{"compound": "Pd5Ag2As", "space_group": "I4/mmm", "system": "-0.75% biaxial strain in the (110) plane", "method": "DFT (PBEsol)", "average volume per atom [Å^3/atom]": 15.1}
{"compound": "P4PdSn3", "space_group": "Fmm2", "method": "r2SCAN meta-GGA", "average volume per atom [Å^3/atom]": 24.1}